Simulation summary

## gaseous SiHBr2I, name: dibromoiodosilane
ωB97X-D3(BJ) results
H-Si-I angle: 110 degrees